Simulation summary

a free-standing (011) film of 12 cation layers cut from polar orthorhombic (Pca21) Hf0.5Zr0.5O2, polar axis c, Hf and Zr in alternate planes, bare by r2SCAN+rVV10 (remark: not checked against measurements; it may have no barrier to the lower form; only metastable) → average bond length in cation layer 7 from the positive polar surface 2.128 Å, average bond length in cation layer 8 from the positive polar surface 2.125 Å, average bond length in cation layer 9 from the positive polar surface 2.125 Å, average bond length in cation layer 10 from the positive polar surface 2.126 Å, average bond length in cation layer 11 from the positive polar surface 2.132 Å, average bond length in cation layer 12 from the positive polar surface 2.082 Å